tetragonal hafnium oxide (100)/monoclinic Bi2Se3O10(100); r2SCAN+rVV10 with HSE06 band edges; valence-band offset (HfO2 minus Bi2Se3O10) 0.45 eV
P21/m HfSe3(001) on I-42m NiSi3P4(102); r2SCAN+rVV10 with HSE06 band edges; valence-band offset (HfSe3 minus NiSi3P4) -0.34 eV; conduction-band offset (HfSe3 minus NiSi3P4) -0.43 eV
orthorhombic TlAgTe(001)/orthorhombic lanthanum borate (100); r2SCAN+rVV10 with HSE06 band edges; valence-band offset (TlAgTe minus LaBO3) 3.30 eV; conduction-band offset (TlAgTe minus LaBO3) -2.55 eV
cubic boron arsenide (110)/rhombohedral SrZrN2(10-14); r2SCAN+rVV10 with HSE06 band edges; valence-band offset (BAs minus SrZrN2) -0.49 eV; conduction-band offset (BAs minus SrZrN2) 0.11 eV
orthorhombic lanthanum rhodate (100)/rhombohedral bismuth ferrite (11-20); r2SCAN+rVV10 with HSE06 band edges; valence-band offset (LaRhO3 minus BiFeO3) 0.63 eV; conduction-band offset (LaRhO3 minus BiFeO3) -0.60 eV
tetragonal zinc tin phosphide (110)/tetragonal copper indium sulfide (110); r2SCAN+rVV10 with HSE06 band edges (remark: not checked against measurements); valence-band offset (ZnSnP2 minus CuInS2) 0.23 eV; conduction-band offset (ZnSnP2 minus CuInS2) 0.76 eV
orthorhombic iron diarsenide (010)/monoclinic lanthanum vanadate (010); r2SCAN+rVV10 with HSE06 band edges; valence-band offset (FeAs2 minus LaVO4) 2.86 eV; conduction-band offset (FeAs2 minus LaVO4) -0.93 eV
monoclinic gallium(III) selenide (010)/orthorhombic yttrium fluoride (010); r2SCAN+rVV10 with HSE06 band edges; valence-band offset (Ga2Se3 minus YF3) 5.29 eV; conduction-band offset (Ga2Se3 minus YF3) -2.97 eV
trigonal SrMg2Bi2(0001)/tetragonal lanthanum copper oxysulfide (101); r2SCAN+rVV10 with HSE06 band edges; valence-band offset (SrMg2Bi2 minus LaCuOS) 2.08 eV; conduction-band offset (SrMg2Bi2 minus LaCuOS) -0.21 eV
orthorhombic molybdenum trioxide (100)/tetragonal digallium pentatelluride (101); r2SCAN+rVV10 with HSE06 band edges; valence-band offset (MoO3 minus Ga2Te5) -3.19 eV; conduction-band offset (MoO3 minus Ga2Te5) -1.49 eV
cubic iridium triphosphide (100)/cubic silver bromide (100); r2SCAN+rVV10 with HSE06 band edges; valence-band offset (IrP3 minus AgBr) 1.13 eV; conduction-band offset (IrP3 minus AgBr) -0.12 eV
orthorhombic Ba2ZnBi2(011)/indium monoselenide (0001) (P-6m2); r2SCAN+rVV10 with HSE06 band edges; valence-band offset (Ba2ZnBi2 minus InSe) 1.69 eV; conduction-band offset (Ba2ZnBi2 minus InSe) 0.62 eV
I-42d ZnGeAs2(110) on P-4m2 InGaAs2(112) [zincblende (110)], fit 2; r2SCAN+rVV10 (remark: not checked against measurements); valence-band offset (ZnGeAs2 minus InGaAs2) 0.03 eV; conduction-band offset (ZnGeAs2 minus InGaAs2) 0.39 eV
tetragonal cadmium silicon arsenide (110)/hexagonal cadmium sulfide (10-10); r2SCAN+rVV10 with HSE06 band edges; valence-band offset (CdSiAs2 minus CdS) 1.16 eV; conduction-band offset (CdSiAs2 minus CdS) 0.42 eV
Pmc21 ScAlN2(110) [wurtzite (10-10)] on Pnma Ca2SiO4(100); r2SCAN+rVV10 with HSE06 band edges; valence-band offset (ScAlN2 minus Ca2SiO4) 1.83 eV; conduction-band offset (ScAlN2 minus Ca2SiO4) 0.11 eV
monoclinic vanadium pentoxide (001)/trigonal praseodymium oxysulfide (0001); r2SCAN+rVV10 with HSE06 band edges (remark: 4f levels left out); valence-band offset (V2O5 minus Pr2O2S) -2.13 eV; conduction-band offset (V2O5 minus Pr2O2S) -3.18 eV
tetragonal zirconia(001)/cubic barium oxide (100); r2SCAN+rVV10 with HSE06 band edges; valence-band offset (ZrO2 minus BaO) -4.27 eV; conduction-band offset (ZrO2 minus BaO) -1.80 eV
cubic zinc telluride (110)/tetragonal InGaAs2(112) [zincblende (110)], lattice match 2; r2SCAN+rVV10 (remark: not checked against measurements); valence-band offset (ZnTe minus InGaAs2) -0.12 eV; conduction-band offset (ZnTe minus InGaAs2) 1.23 eV
hexagonal zinc oxide (10-10)/silica(110) (I-42d); r2SCAN+rVV10 with HSE06 band edges; valence-band offset (ZnO minus SiO2) 2.57 eV; conduction-band offset (ZnO minus SiO2) -2.73 eV
trigonal tellurium(10-10)/monoclinic arsenic telluride (201); r2SCAN+rVV10 with HSE06 band edges; valence-band offset (Te minus As2Te3) 0.36 eV; conduction-band offset (Te minus As2Te3) 0.11 eV
tetragonal germanium dioxide (100)/orthorhombic Y3GaO6(110); r2SCAN+rVV10 with HSE06 band edges; valence-band offset (GeO2 minus Y3GaO6) -0.72 eV; conduction-band offset (GeO2 minus Y3GaO6) -2.40 eV
P-4m2 AlGaAs2(100) [zincblende (110)] on I-42d CuInSe2(110); r2SCAN+rVV10 with HSE06 band edges (remark: not checked against measurements); valence-band offset (AlGaAs2 minus CuInSe2) 0.05 eV; conduction-band offset (AlGaAs2 minus CuInSe2) 1.06 eV
trigonal hafnium disulfide (0001)/rhombohedral Ba3Nb2O8(0001); r2SCAN+rVV10 with HSE06 band edges; valence-band offset (HfS2 minus Ba3Nb2O8) -0.23 eV; conduction-band offset (HfS2 minus Ba3Nb2O8) -4.57 eV
P-4m2 InGaSb2(112) [zincblende (110)] on Ia-3 Gd2O3(110); r2SCAN+rVV10 with HSE06 band edges (remark: 4f levels left out); valence-band offset (InGaSb2 minus Gd2O3) 2.44 eV; conduction-band offset (InGaSb2 minus Gd2O3) -2.84 eV
gallium selenide (0001) (P63/mmc)/hexagonal molybdenum disulfide (0001); r2SCAN+rVV10 with HSE06 band edges; valence-band offset (GaSe minus MoS2) 0.28 eV; conduction-band offset (GaSe minus MoS2) 0.62 eV
cubic gallium arsenide (110)/tetragonal hafnium silicate (101); r2SCAN+rVV10 with HSE06 band edges; valence-band offset (GaAs minus HfSiO4) 2.56 eV; conduction-band offset (GaAs minus HfSiO4) -3.42 eV
cubic magnesium aluminate (111)/rhombohedral zirconium dichloride (0001); r2SCAN+rVV10 with HSE06 band edges; valence-band offset (MgAl2O4 minus ZrCl2) -0.90 eV; conduction-band offset (MgAl2O4 minus ZrCl2) 5.00 eV
orthorhombic strontium bismuth tantalate (100)/tetragonal Si3Ge(110) [diamond structure (100)]; r2SCAN+rVV10 with HSE06 band edges; valence-band offset (SrBi2Ta2O9 minus Si3Ge) -3.02 eV; conduction-band offset (SrBi2Ta2O9 minus Si3Ge) -0.11 eV
hexagonal barium nickelate (10-10)/trigonal CaMg2Sb2(10-11); r2SCAN+rVV10 with HSE06 band edges; valence-band offset (BaNiO3 minus CaMg2Sb2) -2.94 eV; conduction-band offset (BaNiO3 minus CaMg2Sb2) -0.92 eV
F-43m GaAs(110) on F-43m InP(110); r2SCAN+rVV10 with dielectric-dependent hybrid r2SCAN band edges; valence-band offset (GaAs minus InP) 0.38 eV
P-62m SrP(10-10) on F-43m BAs(110); r2SCAN+rVV10 with HSE06 band edges; valence-band offset (SrP minus BAs) -0.29 eV; conduction-band offset (SrP minus BAs) -0.91 eV
rhombohedral barium hexafluorostannate (11-20)/rhombohedral Sb2TeSe2(0001); r2SCAN+rVV10 with HSE06 band edges; valence-band offset (BaSnF6 minus Sb2TeSe2) -6.05 eV; conduction-band offset (BaSnF6 minus Sb2TeSe2) 1.19 eV